First-principles data

p(2×2)-O/Ir(111) (0.25 ML, fcc hollow), O atom (in Cl3OW; bonded to W) of reacted WOCl4 (split into Cl3OW (on Ir and O) and Cl (on Ir)), coverage 0.98 per nm² by r2SCAN+rVV10 (remark: other products may be lower) -> bond length O-W 1.69 Å, height above the adsorbate-free surface's top heavy atom 3.3 Å